Within DFT-r2SCAN, trigonal Ba₃CeAl₂O₈ (P3̄m1) is found to have a Ba 5p orbital occupancy per atom of 5.9, a VBM-referenced center of mass of the occupied Ba 5p partial DOS of -11.03 eV, a Ce 5d orbital occupancy per atom of 1.6, a VBM-referenced center of mass of the occupied Ce 5d partial DOS of -3.23 eV, a Ce 4f orbital occupancy per atom of 0.9 and a VBM-referenced center of mass of the occupied Ce 4f partial DOS of -1.99 eV.
Within r²SCAN+rVV10, monoclinic Ba₂InGaN (P2₁/m) is found to have a Ba 5p orbital occupancy per atom of 5.9, a barium 5p band centre (filled states only, Fermi level at zero) of -13.45 eV, an In 5s orbital occupancy per atom of 1.4, an indium 5s band centre (filled states only, Fermi level at zero) of -4.89 eV, an In 5p orbital occupancy per atom of 2.5 and an indium 5p band centre (filled states only, Fermi level at zero) of -1.13 eV.
LaHfPt (P4/nmm) was studied in DFT-r2SCAN, where its Pt 5d orbital occupancy per atom equals 8.7 and its platinum 5d band centre (filled states only, Fermi level at zero) equals -4.06 eV.
triclinic NaAc(SO₄)₂ (P1̄) was studied in DFT-r2SCAN, where its Ac 6d orbital occupancy per atom equals 1.0, its VBM-referenced center of mass of the occupied Ac 6d partial DOS equals -3.92 eV, its Ac 5f orbital occupancy per atom equals 0.4, its VBM-referenced center of mass of the occupied Ac 5f partial DOS equals -3.13 eV, its S 3p orbital occupancy per atom equals 1.2 and its VBM-referenced center of mass of the occupied S 3p partial DOS equals -5.98 eV.
Within DFT-r2SCAN, cubic FeRuIrGa (F4̄3m) is found to have a Fe 3d orbital occupancy per atom of 6.4, an iron 3d band centre (filled states only, Fermi level at zero) of -3.62 eV, a Ru 4d orbital occupancy per atom of 7.5, a ruthenium 4d band centre (filled states only, Fermi level at zero) of -2.29 eV, an Ir 5d orbital occupancy per atom of 8.1 and an iridium 5d band centre (filled states only, Fermi level at zero) of -3.07 eV.
Within DFT-r2SCAN, trigonal CaAgGaF₆ (P3̄1c) is found to have an Ag 4d orbital occupancy per atom of 10, a VBM-referenced center of mass of the occupied Ag 4d partial DOS of -0.57 eV, a Ga 4s orbital occupancy per atom of 0.4, a VBM-referenced center of mass of the occupied Ga 4s partial DOS of -7.16 eV, a Ga 4p orbital occupancy per atom of 0.5 and a VBM-referenced center of mass of the occupied Ga 4p partial DOS of -5.29 eV.
monoclinic Y₂Pd₂In (C2/c) was studied in DFT-r2SCAN, where its In 5p orbital occupancy per atom equals 2.5 and its indium 5p band centre (filled states only, Fermi level at zero) equals -2.32 eV.
Within DFT-r2SCAN, tetragonal Sr₂PdPt₄Sn₃ (P4̄m2) is found to have a Sn 5p orbital occupancy per atom of 2.9 and a tin 5p band centre (filled states only, Fermi level at zero) of -3.45 eV.
Within DFT-r2SCAN, tetragonal Y₂Au₄CdIn (P4/mmm) is found to have an In 5s orbital occupancy per atom of 1.3, an indium 5s band centre (filled states only, Fermi level at zero) of -5.90 eV, an In 5p orbital occupancy per atom of 2.5 and an indium 5p band centre (filled states only, Fermi level at zero) of -3.14 eV.
Cs2Al2GeSi (P4mm) was studied in DFT-r2SCAN, where its Ge 4p orbital occupancy per atom equals 3.4, its germanium 4p band centre (filled states only, Fermi level at zero) equals -2.08 eV, its Si 3p orbital occupancy per atom equals 3.4 and its silicon 3p band centre (filled states only, Fermi level at zero) equals -2.12 eV.
Within DFT-r2SCAN, Y2AlF9 (P-3m1) is found to have an Y 4d orbital occupancy per atom of 0.9, a VBM-referenced center of mass of the occupied Y 4d partial DOS of -1.82 eV, an Al 3p orbital occupancy per atom of 0.5, a VBM-referenced center of mass of the occupied Al 3p partial DOS of -2.89 eV, a F 2p orbital occupancy per atom of 5.6 and a VBM-referenced center of mass of the occupied F 2p partial DOS of -1.28 eV.
Within DFT-r2SCAN, cubic NbMnRuAl (F4̄3m) is found to have an Al 3p orbital occupancy per atom of 2.4 and an aluminum 3p band centre (filled states only, Fermi level at zero) of -3.43 eV.
Within DFT-r2SCAN, tetragonal MnAu₄Bi (P4/mmm) is found to have a Bi 6p orbital occupancy per atom of 3.2 and a bismuth 6p band centre (filled states only, Fermi level at zero) of -3.80 eV.
Within r²SCAN+rVV10, triclinic Cs₄HgP₂S₈ (P1̄) is found to have a Cs 5p orbital occupancy per atom of 6.0, a VBM-referenced center of mass of the occupied Cs 5p partial DOS of -7.49 eV, a Hg 5d orbital occupancy per atom of 9.9, a VBM-referenced center of mass of the occupied Hg 5d partial DOS of -6.82 eV, a P 3p orbital occupancy per atom of 2.8 and a S 3p orbital occupancy per atom of 4.8.
Within r²SCAN+rVV10, orthorhombic RbCe₂Se₆ (Immm) is found to have a Rb 4p orbital occupancy per atom of 6.0, a rubidium 4p band centre (filled states only, Fermi level at zero) of -11.25 eV, a Ce 5d orbital occupancy per atom of 2.0, a Ce 4f orbital occupancy per atom of 1.0, a cerium 4f band centre (filled states only, Fermi level at zero) of -0.82 eV and a Se 4p orbital occupancy per atom of 4.4.
Within r²SCAN+U, orthorhombic CaMo₂O₄ (Cmcm) is found to have a Mo 4d orbital occupancy per atom of 4.1, a VBM-referenced center of mass of the occupied Mo 4d partial DOS of -3.09 eV, an O 2p orbital occupancy per atom of 5.1 and a VBM-referenced center of mass of the occupied O 2p partial DOS of -3.98 eV.
Within r²SCAN+rVV10, triclinic C₁₄H₁₄BrF₃O₂ (P1̄) is found to have a Br 4p orbital occupancy per atom of 5.0, a VBM-referenced center of mass of the occupied Br 4p partial DOS of -2.46 eV, a F 2p orbital occupancy per atom of 5.1 and a VBM-referenced center of mass of the occupied F 2p partial DOS of -6.25 eV.
Within DFT-r2SCAN, monoclinic Ti₄VSe₈ (C2/m) is found to have a Ti 3d orbital occupancy per atom of 2.7, a titanium 3d band centre (filled states only, Fermi level at zero) of -2.93 eV, a V 3d orbital occupancy per atom of 3.8, a vanadium 3d band centre (filled states only, Fermi level at zero) of -1.80 eV, a Se 4p orbital occupancy per atom of 4.6 and a selenium 4p band centre (filled states only, Fermi level at zero) of -3.57 eV.
Within DFT-r2SCAN, C14 SmOs₂ is found to have a Sm 5d orbital occupancy per atom of 2.3, a samarium 5d band centre (filled states only, Fermi level at zero) of -2.71 eV, an Os 5d orbital occupancy per atom of 6.9 and an osmium 5d band centre (filled states only, Fermi level at zero) of -2.86 eV.
rhombohedral Yb₃Ag₂Al₇ (R3̄m) was studied in DFT-r2SCAN, where its Yb 5d orbital occupancy per atom equals 2.0, its ytterbium 5d band centre (filled states only, Fermi level at zero) equals -2.83 eV, its Yb 4f orbital occupancy per atom equals 13.7, its ytterbium 4f band centre (filled states only, Fermi level at zero) equals -0.34 eV, its Ag 4d orbital occupancy per atom equals 9.7 and its silver 4d band centre (filled states only, Fermi level at zero) equals -5.85 eV.
orthorhombic Ba₂HOBr (Cmme) was studied in r²SCAN+rVV10, where its Br 4p orbital occupancy per atom equals 5.8 and its VBM-referenced center of mass of the occupied Br 4p partial DOS equals -2.50 eV.
Within DFT-r2SCAN, Zr4RuZn3 (P4/mmm) is found to have a Zr 4d orbital occupancy per atom of 3.4, a zirconium 4d band centre (filled states only, Fermi level at zero) of -2.06 eV, a Ru 4d orbital occupancy per atom of 7.4, a ruthenium 4d band centre (filled states only, Fermi level at zero) of -2.88 eV, a Zn 3d orbital occupancy per atom of 9.9 and a zinc 3d band centre (filled states only, Fermi level at zero) of -7.37 eV.
orthorhombic TiCu₃Zn (Cmcm) was studied in DFT-r2SCAN, where its Ti 3d orbital occupancy per atom equals 3.2, its titanium 3d band centre (filled states only, Fermi level at zero) equals -2.08 eV, its Cu 3d orbital occupancy per atom equals 9.7, its copper 3d band centre (filled states only, Fermi level at zero) equals -3.53 eV, its Zn 3d orbital occupancy per atom equals 10 and its zinc 3d band centre (filled states only, Fermi level at zero) equals -7.47 eV.
Within r²SCAN+rVV10, Tl2ReBr4Cl2 (C2/m) is found to have a Tl 6s orbital occupancy per atom of 2.0, a VBM-referenced center of mass of the occupied Tl 6s partial DOS of -3.85 eV, a Tl 6p orbital occupancy per atom of 0.8, a Re 5d orbital occupancy per atom of 5.1, a VBM-referenced center of mass of the occupied Re 5d partial DOS of -2.90 eV and a Br 4p orbital occupancy per atom of 5.3.